1. NbWO3Cl4 (Cm): r2SCAN+rVV10 (remark: the magnetic order is undecided) net magnetic moment 0.11 μB/atom
2. Rb3(CO3)F (R-3c): r2SCAN net magnetic moment 0.00 μB/atom
3. ZnSc2S4 (Fd-3m): r2SCAN+rVV10 net magnetic moment 0.00 μB/atom
4. TaMoTe4 (R3m): r2SCAN+rVV10 net magnetic moment 0.11 μB/atom
5. PaN2 (Fm-3m): PBEsol net magnetic moment 0.00 μB/atom
6. Na3AlF6 (P-31c): r2SCAN+rVV10 net magnetic moment 0.00 μB/atom
7. CsKSe3 (Cmc21): r2SCAN+rVV10 net magnetic moment 0.00 μB/atom
8. GaPBr4Cl4 (P-4m2): r2SCAN+rVV10 net magnetic moment 0.00 μB/atom
9. Pb2OS (P2_1/m): r2SCAN+rVV10 net magnetic moment 0.00 μB/atom
10. SrNi2Ge2 (I4/mmm): r2SCAN net magnetic moment 0.00 μB/atom
11. AlAsO4 (P2/c): r2SCAN net magnetic moment 0.00 μB/atom
12. Ni3CdSnS2 (R-3m): PBEsol net magnetic moment 0.00 μB/atom
13. GaNbO3 (R-3): r2SCAN net magnetic moment 0.00 μB/atom
14. KVTeO6 (Pnma): r2SCAN+rVV10 net magnetic moment 0.00 μB/atom
15. AgPO3 (P2_12_12_1): r2SCAN+rVV10 net magnetic moment 0.00 μB/atom
16. LuReC2 (P6_3/mmc): r2SCAN net magnetic moment 0.00 μB/atom
17. orthorhombic CoTe2: r2SCAN+rVV10 net magnetic moment 0.33 μB/atom
18. Ga2BAs3O12 (C2): HSE06 net magnetic moment 0.00 μB/atom
19. Ba3WO6 (R-3): r2SCAN net magnetic moment 0.00 μB/atom
20. Sc4GeSi3 (Pmm2): PBEsol net magnetic moment 0.00 μB/atom
21. YAgTe2 (R-3m): r2SCAN+rVV10 net magnetic moment 0.00 μB/atom
22. BiHg2BeF7 (Pc): HSE06 net magnetic moment 0.00 μB/atom
23. AsSCl (P2_1/c): HSE06+D3 net magnetic moment 0.00 μB/atom
24. NaMgSb (P63mc): r2SCAN net magnetic moment 0.00 μB/atom